First-principles data

When the reaction Si-H* + HfCp(NMe2)3 → Si-Hf(C5H5)(NMe2)2* + HNMe2 (HfCp(NMe2)3 = (cyclopentadienyl)tris(dimethylamido)hafnium) on H-passivated Si(100)-2×1 with each dimer atom bonded to one H (1.18 nm² supercell, gas pressure 10 Pa) is calculated with transition-state theory on HSE06-D3(BJ)//r2SCAN+rVV10 (remark: r2SCAN+rVV10 missed its lab check on sticking probabilities), the Arrhenius activation energy of the reaction from the adsorbed state at 250 °C is 0.54 eV, the log10[k(250 °C)/s⁻¹] for the adsorbed precursor state reacting is 7.6, the log kb (base 10, backward reaction, s⁻¹) at 250 °C is 11.1 and the decadic logarithm of the reaction probability per incident molecule at 250 °C is -4.6.
We ran PBEsol ΔSCF on r2SCAN+rVV10 geometries on a Hf atom (bonded to 10 C and 2 Cl, and to 2 Mo of the surface) of intact adsorbed HfCp2Cl2 on bare Mo(110) surface (0.89 nm⁻² coverage) (remark: its lab check passed, but had no case like this; its calibration, in a metal, may not carry over; at best metastable, as a reacted form is lower; less sure for a transition metal in a compound) and found that its Hf 4f7/2 core-electron binding energy (CEBE) from EF on a scale anchored to one measured line is 16.09 eV.
When the reaction [CHO2]* + Ru(tmm)(CO)3 → [CHO2]Ru(tmm)(CO)2* + CO (Ru(tmm)(CO)3 = tricarbonyl(trimethylenemethane)ruthenium) at a full inhibitor layer of HCOOH (bound by HCOOH + OH* → CHO2* + H2O; 4.1 per nm²), less one molecule per cell, on amorphous SiO2 with 4.1 OH per nm² (1.45 nm² cell) is calculated with ωB97M-V//r2SCAN+rVV10 (remark: not checked against measurements; an unconfirmed saddle; one patch of a glass that a learned potential made; the slab has a lower form), the TS energy relative to separated reactants is 1.02 eV and the ΔE‡ (from the adsorbed state) is 1.65 eV.
When iridium interstitial in methylated silica glass (SiCOH) with two methyls per three silicon atoms (q = +2, EF = Eg/2 above the VBM, average of the lowest-energy sites of all cells) is calculated with DD-PBE0 on r2SCAN geometries (remark: not checked against measurements; the glass is a bond-switching model; this method may prefer other sites), the solution energy relative to a free Ir atom is 0.62 eV.
We ran ωB97M-V//ωB97X-D3(BJ) on gaseous InMe2(OCH2CF3) (name: dimethyl(2,2,2-trifluoroethoxo)indium) (remark: not checked against measurements) and found that its vertical ionization energy is 9.54 eV, its AIE is 8.68 eV, its adiabatic electron affinity (AEA) is 0.75 eV and its E(neutral) − E(anion) at the anion's equilibrium geometry is 1.80 eV.
We ran r2SCAN+rVV10 on a free-standing Hf0.5Zr0.5O2 slab (parent phase: monoclinic P21/c, orientation: (111), cation layers: 2) (Hf and Zr on alternate atomic planes, top and bottom surfaces each with 4 × (2 F in place of one O) per 49 Å² cell) (remark: not checked against measurements; it may have no barrier to the lower form; only metastable) and found that its surface stress σs parallel to the 7.29 Å side of the cell (+ tensile, − compressive) is -1.63 N/m, its surface stress σs perpendicular to the 7.29 Å cell vector (negative if compressive) is 0.34 N/m and its shear surface stress along the 7.29 Å cell edge (absolute value) is 0.83 N/m.
We ran DFT (r2SCAN) on a Ga atom (neighbours O at 1.82, 1.82 and 1.88 Å; nearest metal In at 3.01 Å; 1.71 Å from the defect) with the most spin in its sphere at an O vacancy (charge +1; the missing O was bonded to 2 In and 2 Ga; nearest metals Ga at 1.7 Å, In at 2.0 Å, In at 2.4 Å, Ga at 2.5 Å and Ga at 3.4 Å) in amorphous In-Ga oxide (In:Ga = 1:2) (remark: a learned potential made the glass; this form is never the stable one in HSE06) and found that its s contribution to the local spin moment in the PAW sphere is 0.058 electrons, its on-site p spin magnetisation within the PAW radius is 0.093 electrons and its d-orbital spin population in the atom's PAW sphere is 0.011 electrons.
We ran DFT (LDA) on SrTiO3 (perovskite, 8 f.u. cell, 4 Ba in place of Sr) (one quasi-random cell, (110) film at +2% biaxial strain, space group Cc, pseudocubic axes a ≤ b) (remark: not checked against measurements; for one orientation of the dopants; the cell is polar, so this may be a frozen ferroelectric's response; omits the quantum motion that keeps real SrTiO3 non-polar; includes local shifts around the defects) and found that its ionic polarisation (point-charge model, formal valences) is 22.3 μC/cm².
When an O atom (bonded to 1 In and 2 Ga at 1.84 to 2.14 Å) in amorphous InGaZnO4 of low density (4.75 g/cm³) (defect-free, quenched sample 5) is calculated with r2SCAN with semicore states (remark: such values missed their lab check; a learned potential made the glass), the ¹⁷O C_Q is 2.85 MHz.
We ran rev-vdW-DF2 on the reaction Al(CH3)2Cl2* + Cu* → Al(CH3)Cl2* + Cu(CH3)* on Al-terminated θ-CuAl2(001) (remark: the surface itself rearranges) and found that its r(Al···C) of the scissile bond in the transition structure is 2.66 Å, its d(C–Cu) at the transition state for the incipient bond is 2.00 Å, its imaginary frequency of the transition state (magnitude, rigid slab) is 68 cm^-1, its q_Bader(ads) at the TS is -2.01 e and its ΔE_ZPE‡ for the forward reaction is -0.04 eV.
We ran HSE06-D3(BJ)//r2SCAN+rVV10 on an inhibitor layer of pyridine (bound by pyridine → C5H4N* + H*) on amorphous MoO3 with 4.1 OH per nm² (a model of molybdenum's native oxide) (1.46 nm² cell) (remark: r2SCAN+rVV10 missed its lab check on layers' densities and losses; its electronic state is in doubt; not fully relaxed; one more molecule would fit; one patch of a glass that a learned potential made; sensitive to the site; some protons have moved; this layer may not form) and found that its differential reaction energy per molecule between coverages of 1.4 and 2 nm⁻² is -1.45 eV and its differential reaction energy per molecule between coverages of 2 and 2.7 nm⁻² is -0.45 eV.
When Ta(i) in InSb (dopant-favourable growth limit, μ_Ta − μ_Ta(elemental) = -0.11 eV) is calculated with r2SCAN+rVV10 with HSE06 band edges (remark: an unsure finite-size correction; a lower state may be missing; not checked against measurements), the formation energy at the VBM for charge state +3 is 3.37 eV, the formation energy at the VBM for charge state +2 is 3.04 eV and the formation energy ΔEf with the Fermi level at the center of the bandgap is 3.40 eV.
We ran optB88-vdW//rev-vdW-DF2 on the reaction CHCO* → CH* + CO* on W(110) (remark: not checked against measurements) and found that its ΔrE for separately adsorbed species is -0.31 eV.
We ran r2SCAN+rVV10 on a lone Ni atom adsorbed on Cu(111) with both in-plane lattice constants expanded by 1.5% (remark: not checked against measurements) and found that its lowest hopping diffusion barrier is 0.057 eV.
We ran harmonic transition-state theory on rev-vdW-DF2 on SiH2N(C(CH3)(NCH3))(CH3)* → Me-amd* + SiH2* on Si-terminated IrSi(011) (b < a < c) (Me-amd: N,N'-dimethylacetamidinate) (remark: this method missed its lab check on barriers) and found that its log10(k1/s⁻¹), forward step, T = 200 °C is 7.3, its log10(k1/s⁻¹), forward step, T = 300 °C is 8.2, its log10(k1/s⁻¹), forward step, T = 400 °C is 8.9 and its log10(k_rev/s⁻¹) at 300 °C, per site at unit coverages is 7.1.
When CCHCHCC* on Ru(10-15) is calculated with optB88-vdW//rev-vdW-DF2 (remark: the same calculation in rev-vdW-DF2 missed its lab check), the reaction energy of formation from gaseous CH4 and gaseous H2 is 4.43 eV.
When La2Ni2In in P4/mbm (geometry optimized at the r²SCAN level) is calculated with r2SCAN + Boltzmann transport with a constant mean free path (remark: not checked against measurements), the three-axis-averaged transverse orbital Δρ/ρ(0) at Bℓ = 100 T nm (ℓ the mean free path) is 3.2 %, the three-axis-averaged transverse orbital Δρ/ρ(0) at Bℓ = 1000 T nm (ℓ the mean free path) is 65 %, the ordinary (orbital) longitudinal magnetoresistance averaged over three axes at a field–mean-free-path product of 100 T nm is 1.7 % and the ordinary (orbital) longitudinal magnetoresistance averaged over three axes at a field–mean-free-path product of 1000 T nm is 25 %.
We ran DFT (r2SCAN) on an O atom (bonded to 3 In; 3.53 Å from the defect) at an O vacancy holding two H (charge 0; as two H on metals; the missing O was bonded to 3 In and 1 Zn; nearest metals In at 2.0 Å, In at 2.2 Å, In at 2.3 Å, Zn at 3.1 Å and Ga at 3.6 Å) in amorphous InGaZnO_x (In/Ga/Zn molar ratio 2/1/1) (remark: not checked against measurements; a learned potential made the glass; with the core hole its sign may differ) and found that its initial-state O 1s core-level binding energy shift relative to the O average in the defect-free film is -0.22 eV and its O 1s binding energy shift without final-state effects, relative to the same atom in the absence of the defect is 0.11 eV.
We ran hybrid DFT (HSE06) on Ga on Al's site in alpha-Al2O3 in R-3c (charge +1, spin 1/2, about C1 symmetry, nucleus: O with 4 Al at 1.89 to 2.08 Å, 2.4 Å from the atom with the most spin) and found that its spin-up minus spin-down p occupation in the atom's PAW sphere is 0.256 electrons.
When a carbon dangling bond back-bonded to three silicon atoms near the interface of Al2O3 with the (0001) face of 4H-SiC (1.0 Å into the 4H-SiC from interface 2, the C face, (000-1), of 4H-SiC against Al2O3, total charge +1, reaction: C-H → bare C + H in a nearby bond) is calculated with r2SCAN + harmonic transition-state theory (remark: one path at one site in one model; the products have a lower arrangement; only H's modes are counted; no tunnelling; the same calculation in HSE06 missed its lab check), the kinetic isotope effect on the reverse rate constant, kH/kD, at 125 °C is 3.5 and the kinetic isotope effect on the reverse rate constant, kH/kD, at 400 °C is 2.2.
We ran rev-vdW-DF2//r2SCAN+rVV10 on the reaction [C2H3O2]* + Mo(PhEt)2 → [C2H3O2]Mo(PhEt)* + PhEt (Mo(PhEt)2 = bis(ethylbenzene)molybdenum) at a full inhibitor layer of acetic acid (bound by AcOH + NH2* → C2H3O2* + NH3; 4.3 per nm²), less one molecule per cell, on amorphous Si3N4 with 4.3 NH2 and 4.3 NH per nm² (1.16 nm² cell) (remark: not checked against measurements; from a constrained structure, not a true saddle; its edge-sharing tetrahedra may be unusually reactive; one patch of a glass that a learned potential made; the constraint may raise the top; the slab has a lower form) and found that its TS energy relative to separated reactants is 0.99 eV and its ΔE‡ (from the adsorbed state) is 1.89 eV.
We ran HSE06 on r2SCAN geometries on an O atom (bonded to 3 In and 1 Ga; 2.93 Å from the defect) at interstitial H (charge +1; as a hydroxyl; nearest metals Ga at 2.5 Å, Ga at 2.6 Å, In at 2.7 Å, In at 3.0 Å and In at 3.0 Å) in amorphous oxide of In and Ga in the atomic ratio 1:1 (remark: such values missed their lab check; a learned potential made the glass) and found that its ¹⁷O C_Q is 3.20 MHz.
When V_O in amorphous In-Ga-Zn-O (In:Ga:Zn = 1:3:6 at. ratio) (154-atom supercell, sample 6) is calculated with DD-PBE0 + transition-state theory with r2SCAN prefactors (remark: a learned potential made the glass; not checked against measurements; corrected for the glass's own relaxation), the effective activation energy of defect diffusion, charge state +2, 100 to 400 °C is 1.30 eV and the lg(D0 / cm² s⁻¹), charge state +2, Arrhenius fit over 100–400 °C is -3.5.
When gaseous Y(tBu)Cl2 (name: (tert-butyl)dichloroyttrium) is calculated with binary-encounter-Bethe (BEB) theory on Hartree-Fock orbitals with an ωB97M-V threshold (remark: not checked against measurements; Hartree-Fock's electronic state may differ from DFT's), the total ionisation cross section σ_ion for 70 eV electrons is 21.0 Å², the total ionisation cross section σ_ion for 100 eV electrons is 20.3 Å², the total ionisation cross section σ_ion for 200 eV electrons is 15.9 Å², the total ionisation cross section σ_ion for 500 eV electrons is 9.18 Å² and the total ionisation cross section σ_ion for 1000 eV electrons is 5.53 Å².